DFT results

Within r2SCAN, Na2AgTlF6 [#146] (-2% biaxial strain in the (11-20) plane) is found to have a strain energy of 2.376 meV atom⁻¹ and an average of the two in-plane principal stresses (tension taken as positive) of -1.063 GPa.